Simulation summary

crystal & system & theory & remark & ¹⁷O quadrupolar coupling constant C_Q [MHz] & η (EFG) \\
\hline
low-density non-crystalline InGaZnO$_{4}$ (mass density 5.53 g/cm³) & O atom (bonded to 2 In, 1 Ga and 1 Zn at 1.86 to 2.30 Å), defect-free, quenched sample 2 & r2SCAN & such values missed their lab check; a learned potential made the glass & -0.87 & 0.80 \\